Computed values

[DFT-r2SCAN] Hf₂Ni₂Sn (#156): cell volume per atom = 18 Å³ per atom
[DFT-r2SCAN] Ti₅MoSi₄ (#83): cell volume per atom = 15 Å³ per atom
[DFT-r2SCAN] Cs₇I₆ (#148): formation enthalpy = -1.6 eV per atom
[PBE force theorem, Monte Carlo] TiFe₃Co₄ (#229), transition: Curie: magnetic ordering temperature TC (force theorem) = 1258 K
[DFT-PBEsol] sodium periodate (#14): computed lowest direct bandgap = 1.14 eV
[DFT-PBEsol] TlMnO₂ (#2): net magnetic moment μ = 0.0 Bohr magnetons per atom
[DFT-r2SCAN] Gd2AlGe6 (C2/m): cell volume per atom = 20 Å³ per atom
[DFT-r2SCAN] Na₂Ni₃Fe₂O₁₀ (#5): cell volume per atom = 12 Å³ per atom
[DFT-r2SCAN] BaRh4Ge4 (I422), no spin: formation enthalpy = -0.5 eV per atom
[DFT-r2SCAN] NaSr4N2I3 (R3m): formation enthalpy = -1.3 eV per atom
[r2SCAN+rVV10] CsOH·3H₂O (#8): density = 2.89 g/cm^3, energy relative to competing phases = 18 meV/atom, atomization energy per atom = 3.58 eV per atom
[r2SCANh] K₂Sn(CO₃)₂ (#166): formation enthalpy = -1.6 eV per atom